Calculated properties

Crystal & Case & Method & Remark & Equilibrium charge state over the entire bandgap of amorphous In3GaZn2O8 [e] \\
\hline
substitutional C on an O site with added H near the amorphous Al2O3/amorphous In3GaZn2O8 interface & at a depth of 2.3 Å in amorphous In3GaZn2O8 from interface 1 & DFT-r2SCAN & one site in one model; shallow levels aren't counted; the passivant doesn't stay bonded at the defect; includes a wider rearrangement of the stack; its depth differs with its charge & 7 \\
regular O atom (as a self-trapping site) near the interface of amorphous HfO2 on amorphous In3GaZn2O8 & within a-In3GaZn2O8, 4.3 Å beyond interface 2, first shell of 3 In & DFT-r2SCAN & one site in one model; shallow levels aren't counted & 0.00 \\